Computed values

compound	symmetry	system	method	result
zinc indium sulfide ZnIn2S4	-	nanosheet	PBE+D3(BJ)	formation energy -0.6 eV/atom
Bi1 Sb1 Se1 Te2	-	nanosheet, bilayer, 180° twist, Te on top of Te	PBEsol+D3	interlayer binding energy of the bilayer 0.231 J/m^2
C1 N2 Nb1 Ta1 V1	Amm2	SL with (m, n) = (2, 2)	PET-MAD-S 1.6 (machine-learned potential)	formation energy -0.9 eV/atom
indium gallium nitride InGa2N3	Imm2	-	DFT (PBE)	cell volume per atom 13 Å³ per atom
vanadium sulfide VS2	-	nanosheet, double layer, 180° relative rotation, S facing a hollow of the other layer	DFT (PBEsol)	vacuum work function 6.1 eV
intermetallic Ni2MnFe	P-6m2	SL with (m, n) = (1, 1)	PW91	average DOS within approximately ±0.4 eV of the Fermi level 1.395 states/eV per atom; spin polarization P close to the Fermi level -11.90 %; largest local magnetic moment (spin contribution) 2.417 Bohr magnetons
AgAlTe2	I-42d	-	DFT (LDA)	formation energy -0.3 eV/atom
BiSbSe3	-	sheet, two layers, parallel, Se over Sb	PBEsol+D3	calculated smallest valence-to-conduction band gap at the same k-point 0.504 eV
Nb6GaSb	Pm-3	1 + 1 superlattice	DFT (PBE)	formation energy -0.2 eV/atom
Ba2AgAuBi2	P-3m1	2 + 2 superlattice	optB88-vdW	cell volume per atom 33 Å³ per atom
silver gold yttrium oxide AgAuY2O4	P-6m2	-	DFT (PBEsol)	cell volume per atom 16 Å³ per atom
magnesium copper tin antimonide Mg2Cu2SnSb	P-4m2	SL with (m, n) = (1, 1)	SCAN	cell volume per atom 19 Å³ per atom